Simulation summary

Q: What does r2SCAN+rVV10 give for the point defect Sn_S (site 8 of 8) in ZnS (zinc(II) sulfide) (P3m1, #156) (4.17% Sn substitution)?
A: The total spin magnetic moment of the cell is 2 μ_B and the maximum site-projected spin moment is 0.367 μ_B.

Q: What does r2SCAN give for the point defect V_Mn[0] in Co₃Fe₄Mn (R3̄m, #166) (32-atom simulation cell) (remark: doubtful)?
A: The total spin magnetic moment of the cell is 74.94 μ_B.

Task: estimate the r2SCAN result for the point defect Ba_Rb (site 1 of 2) in RbCl (rubidium chloride) (R3m, #160) (1 out of 14) (remark: doubtful: the moment doesn't fit the electron count, so bands are partly filled on this k-mesh).
Answer: total spin magnetic moment of the cell 0.666 μ_B and maximum site-projected spin moment 0.012 μ_B

Task: estimate the r2SCAN result for Bi substituting for Te in Be2SeTe (I-42d) (1 in 16).
Answer: total spin magnetic moment of the cell 1 μ_B and maximum site-projected spin moment 0.185 μ_B

Task: estimate the optPBE-vdW result for the point defect As_Se in RuBa₂O₂Se₂ (C2/m, #12) (12.5% As substitution).
Answer: total spin magnetic moment of the cell 7.001 μ_B and maximum site-projected spin moment 1.389 μ_B

Q: What does r2SCAN give for the point defect Mg_Tl in SnTlBr₃ (R3c, #161) (1 out of 6) (remark: doubtful)?
A: The total spin magnetic moment of the cell is 0.345 μ_B and the maximum site-projected spin moment is 0.048 μ_B.

Q: What does PBEsol give for the point defect N_S in ReSSe (I4̄m2, #119) (1 out of 8) (remark: doubtful)?
A: The total spin magnetic moment of the cell is 0.300 μ_B and the maximum site-projected spin moment is 0.041 μ_B.

Q: What does PBEsol give for the point defect Co_Ga in wurtzite gallium monophosphide (P6₃mc, #186) (1 out of 18) (remark: doubtful: the moment doesn't fit the electron count, so bands are partly filled on this k-mesh)?
A: The total spin magnetic moment of the cell is 1.251 μ_B and the maximum site-projected spin moment is 0.807 μ_B.

Q: What does PBEsol give for the point defect Mo_S[0] (next to 1 Re and 2 Ta) in a sheet of ReMoTaS₆ (27-atom simulation cell)?
A: The total spin magnetic moment of the cell is 2 μ_B and the maximum site-projected spin moment is 1.422 μ_B.

Q: What does MGGAC give for Sn substituting for P (4-fold site) in RbKAuP (Amm2) (1 in 8)?
A: The total spin magnetic moment of the cell is 1.001 μ_B and the maximum site-projected spin moment is 0.257 μ_B.

Task: estimate the PBEsol0 result for Ir substituting for Nb (6-fold site) in Ba5Nb4O15 (P-3m1) (1 in 4).
Answer: total spin magnetic moment of the cell 2 μ_B

Task: estimate the r2SCAN result for a neutral Mo vacancy (site 1 of 2) in Mo3VTe8 (P-6m2) (36-atom cell) (remark: doubtful: the moment doesn't fit the electron count, so bands are partly filled on this k-mesh).
Answer: total spin magnetic moment of the cell 4 μ_B and maximum site-projected spin moment 1.246 μ_B